{"formula": "Zn4MnZr", "sg": "F-43m", "case": "(111) face", "xc": "r2SCAN meta-GGA", "γ_surf [J/m2]": 1.2}
{"formula": "Au2CuTi3", "sg": "Pmma", "case": "(021) face", "xc": "GGA-PBEsol", "γ_surf [J/m2]": 1.9}
{"formula": "CuLaSi", "sg": "P63/mmc", "case": "(10-13) face", "xc": "r2SCAN meta-GGA", "γ_surf [J/m2]": 1.2}
{"formula": "Cs3TiS3", "sg": "Cmce", "case": "(001) surface", "xc": "r2SCAN meta-GGA", "γ_surf [J/m2]": 0.2}
{"formula": "Al13MgNaTe20", "sg": "P1", "case": "(10-1) face", "xc": "r²SCAN+rVV10", "remark": "may be polar", "γ_surf [J/m2]": 0.3}
{"formula": "Ti3K2Sb2Te2", "sg": "P-3m1", "case": "(0001) face", "xc": "r²SCAN+rVV10", "γ_surf [J/m2]": 0.3}
{"formula": "Ca2AlTaO6", "sg": "R-3", "case": "(01-12) surface", "xc": "r2SCAN meta-GGA", "γ_surf [J/m2]": 1.4}
{"formula": "OsFeTiSi", "sg": "F-43m", "case": "(331) face, without spin polarization", "xc": "r2SCAN meta-GGA", "remark": "may be polar", "γ_surf [J/m2]": 3.1}
{"formula": "2H-NbLiSe2", "case": "(0001) face", "xc": "r²SCAN+rVV10", "γ_surf [J/m2]": 0.7}
{"formula": "alpha-mercury", "sg": "R-3m", "case": "(01-12) face", "xc": "r²SCAN+rVV10", "γ_surf [J/m2]": 0.5}
{"formula": "Ga2Rh2NiMn", "sg": "Immm", "case": "(110) face", "xc": "r2SCAN meta-GGA", "γ_surf [J/m2]": 1.8}
{"formula": "LiCaMg3N3", "sg": "R3m", "case": "(11-20) surface", "xc": "r²SCAN+rVV10", "γ_surf [J/m2]": 1.8}
{"formula": "ordered W1.5Mo1.5Al", "sg": "R32", "case": "(12-32) face", "xc": "r2SCAN meta-GGA", "γ_surf [J/m2]": 3.1}
{"formula": "Se2S", "sg": "C2", "case": "(010) face", "xc": "r2SCAN meta-GGA", "remark": "may be polar", "γ_surf [J/m2]": 0.1}
{"formula": "SnCaCs2Br6", "sg": "P21/c", "case": "(100) face, alternative termination", "xc": "r²SCAN+rVV10", "γ_surf [J/m2]": 0.2}
{"formula": "NbZn4Li3S8", "sg": "P-4", "case": "(102) face", "xc": "r2SCAN meta-GGA", "remark": "may be polar", "γ_surf [J/m2]": 0.6}